First-principles data

According to HSE06, Gd3YV4O16 in C222 has a calculated band gap of 4.50 eV.
According to r²SCAN, Al3Ir2Sr in Cmcm has a calculated band gap of 0.00 eV.
According to HSE06, UPa3Cs2O12 in R-3m has a calculated band gap of 0.00 eV.
At the HSE06 level, Zn2Ag2Mg3P4 in P-3m1 shows a calculated band gap of 0.00 eV.
At the r²SCAN level, V3GaN in Pm-3m shows a calculated band gap of 0.00 eV.
According to r²SCAN, CuIrCoGe in F-43m has a calculated band gap of 0.00 eV.
At the HSE06 level, Na6PtF12 in P-1 shows a calculated band gap of 2.12 eV.
At the r²SCAN level, AgRuLa2 in Fm-3m shows a calculated band gap of 0.00 eV.
According to HSE06, PdHgFr2Cl6 in I4/mmm has a calculated band gap of 2.30 eV.
According to HSE06, Hg2SBrCl in C2/m has a calculated band gap of 2.56 eV.
According to r²SCAN, Rb2Li3AlO4 in Ibam has a calculated band gap of 4.89 eV.
At the HSE06 level, Tl3LaY2Te6 in C2/m shows a calculated band gap of 1.11 eV.
At the HSE06 level, Rb2U2SnTe6 in C2/m shows a calculated band gap of 1.42 eV.
According to HSE06, C17H16BrNO in P21 has a calculated band gap of 3.47 eV.
According to HSE06, IrPTe in Pmn21 has a calculated band gap of 0.95 eV.
According to HSE06, K3CaP2O8 in C2/m has a calculated band gap of 1.58 eV.
According to HSE06, EuCaNa2F8 in I-4m2 has a calculated band gap of 0.57 eV.
According to HSE06, N2H8PuCl6 in Fm-3m has a calculated band gap of 3.05 eV.
According to r²SCAN, Au2IrLa5 in Pbam has a calculated band gap of 0.00 eV.
At the HSE06 level, Y4GeO8 in Pnma shows a calculated band gap of 5.01 eV.
According to r²SCAN, Sc8Ru2Pt in Imm2 has a calculated band gap of 0.00 eV.
At the HSE06 level, Mg2Na2F7 in Fd-3m shows a calculated band gap of 0.00 eV.
At the HSE06 level, VNaK3Br6 in R-3m shows a calculated band gap of 3.82 eV.
According to HSE06, AlSO5H in C2/c has a calculated band gap of 8.11 eV.
According to HSE06, RhCuF6 in P-31c has a calculated band gap of 1.10 eV.
At the HSE06 level, YInSn in P3m1 shows a calculated band gap of 0.00 eV.
According to HSE06, CH5ClNO3PZn in P21/c has a calculated band gap of 6.65 eV.
According to r²SCAN, GaMn2YC in Cmcm has a calculated band gap of 0.00 eV.
According to HSE06, Nd3S2Cl5 in P21/c (remark: 4f levels left out) has a calculated band gap of 4.19 eV.
At the HSE06 level, RbPbVO4 in P21/m shows a calculated band gap of 4.80 eV.
According to r2SCAN+rVV10, AuPbCl6 in C2/m has a calculated band gap of 0.00 eV.
According to HSE06, AlNd3S6 in Cmc21 (remark: 4f levels left out) has a calculated band gap of 2.96 eV.